{"formula": "AgAuSn6Bi2", "sg": "P2", "xc": "r²SCAN", "calculated Eg [eV]": 0.00}